{"compound": "ZnSeF", "space_group": "C2", "method": "r2SCAN", "volume [A^3/atom]": 21.0}
{"compound": "Tl2HSeBr", "space_group": "P2_1/m", "method": "PBEsol", "remark": "without LO-TO splitting", "top zone-centre optical mode [cm^-1]": 2211}
{"compound": "LiCu2SbS4", "space_group": "I-42m", "method": "PBEsol", "formation enthalpy [eV/atom]": -0.46}
{"compound": "SrLi2SiTe4", "space_group": "I-42m", "system": "biaxially strained by +2.4% in the (001) plane", "method": "r2SCAN", "remark": "without LO-TO splitting", "top zone-centre optical mode [cm^-1]": 349}
{"compound": "Sc7AlN8", "space_group": "P4/mmm", "method": "PBEsol", "formation enthalpy [eV/atom]": -1.94}
{"compound": "Cd4SnGeO8", "space_group": "C2/m", "method": "MACE-MPA-0 (machine-learned potential)", "G_Hill [GPa]": 41.01, "Hill Young's modulus EH [GPa]": 110.5, "ν (Hill average)": 0.348, "aggregate compressional wave velocity VP [km s⁻¹]": 5.173, "transverse sound velocity vt of the polycrystalline aggregate [km s⁻¹]": 2.500, "Debye temperature derived from elastic moduli [K]": 347.9}
{"compound": "Sc2PbHfO6", "space_group": "R3", "system": "on the lattice of Sc2PbTiO6", "method": "r2SCAN", "lowest zone-center optical phonon frequency (negative if imaginary) [cm^-1]": 90.89, "average electronic part of the relative permittivity": 4.995, "isotropically averaged refractive index n(λ → ∞)": 2.235, "birefringence (ne − no)": -0.049}
{"compound": "VInPF6", "space_group": "P3", "method": "LDA", "remark": "doubtful", "conduction-band effective mass [m_0]": 1.82}
{"compound": "B1 aluminum nitride", "system": "biaxially strained by -1% in the (110) plane", "method": "PBEsol", "energy relative to the unstrained structure [meV/atom]": 3.714, "avg. in-plane stress (+ = tension) [GPa]": -7.102}
{"compound": "Na2YBiTe4", "space_group": "P2/m", "system": "biaxially strained by +1% in the (100) plane", "method": "WC", "computed bandgap [eV]": 1.32}
{"compound": "Ca2Al2Se5", "space_group": "P-3m1", "system": "biaxially strained by +0.5% in the (0001) plane", "method": "r2SCAN+D3(BJ)", "lowest zone-center optical phonon frequency (negative if imaginary) [cm^-1]": 38.89}
{"compound": "GeSiN2O", "space_group": "Cm", "system": "+1.5% biaxial strain in the (001) plane", "method": "r2SCAN", "longest N–neighbour distance in the first coordination sphere [angstrom]": 1.848, "out-of-plane strain normal to (001) [%]": -0.937}
{"compound": "AgBS2", "space_group": "I-42d", "method": "PET-OMat-S+D3(BJ) (machine-learned potential)", "c11 [GPa]": 143.8, "c12 [GPa]": 93.05, "c13 [GPa]": 83.63, "c33 [GPa]": 110.4, "c44 [GPa]": -246.3}
{"compound": "RbAgS", "space_group": "P63/mmc", "method": "GAM", "lowest zone-center optical phonon frequency (negative if imaginary) [cm^-1]": 50.97}
{"compound": "Fe2RuGa3", "space_group": "P4/mmm", "method": "PBEsol", "formation enthalpy [eV/atom]": -0.18}
{"compound": "Rb2GaScO4", "space_group": "P2/m", "system": "using the K2GaScO4 cell parameters", "method": "r2SCAN+D3(BJ)", "remark": "without LO-TO splitting", "top zone-centre optical mode [cm^-1]": 604}